Computed values

* NaTl2NpTe4 (P2/m): r²SCAN+rVV10 Np–Te nearest-neighbor distance 3.08 Å, Tl–Te nearest-neighbor distance 3.17 Å, Na–Te nearest-neighbor distance 3.21 Å